Simulation summary

Formula; Case; Theory; Remark; Result
a free-standing (001) film of 6 cation layers cut from monoclinic (P21/c) HfO2; with 2 × (O added as a peroxide) on each face per 26 Å² cell; r2SCAN on r2SCAN+rVV10 geometries; not checked against measurements; "surface energy σ (mean of both faces, relative to the crystal and free O2 at 0 K) 2.17 J/m2; formation energy relative to monoclinic P21/c bulk and gas-phase O2 at 0 K 594.4 meV per cation; peroxide formation energy per added O, referenced to the clean slab and O2 (negative = exothermic) 0.329 eV; magnitude of the vacuum potential step across the slab 0.00 eV"
freestanding (100)-oriented ZrO2 thin film 6 cation layers thick, cut from the ferroelectric orthorhombic Pca2_1 phase; polar axis along c, 1 O per surface replaced by 2 Cl each, per 26 Å² cell; one-shot HSE06 on r2SCAN+rVV10 orbitals and geometries; not checked against measurements; "surface energy σ (mean of both faces, relative to the crystal and free HCl and H2O at 0 K) 0.94 J/m2; total energy referenced to the monoclinic (P21/c) bulk crystal and isolated HCl and H2O at T = 0 K 313.3 meV per cation; parent-crystal ΔE vs. bulk monoclinic (P21/c) 62.4 meV per cation; E_sub per substitution of 2 Cl for one O on the pristine slab, using HCl and producing H2O (negative when energetically favoured) -0.699 eV; change in ionization potential relative to the bare film (from the bulk VBM, averaged over both surfaces) 0.75 eV"
a free-standing (010) film of 6 cation layers cut from monoclinic (P21/c) Hf0.5Zr0.5O2; Hf and Zr in alternate planes, with 2 HF taken up on each face per 27 Å² cell; PBEsol on r2SCAN+rVV10 geometries; not checked against measurements; "surface energy σ (mean of both faces, relative to the crystal and free HF at 0 K) -0.86 J/m2; formation energy relative to monoclinic P21/c bulk and gas-phase HF at 0 K -237.8 meV per cation; adsorption energy per HF relative to the bare film (negative if favorable) -1.871 eV"